PBEsol ΔSCF on r2SCAN geometries predicts that the Be$_\text{Ga}$–Sn$_\text{Ga}$ center in β-gallia (charge 0, on the Ga site with 4 O at 1.84 to 1.87 Å and the Ga site with 6 O at 1.94 to 2.08 Å, atom: Sn with 6 O at 2.02 to 2.12 Å, part of the defect) (remark: such values missed their lab check, which had only other elements) has a Sn 3d BE shift referenced to the tin-on-gallium defect with charge +1 of -0.41 eV.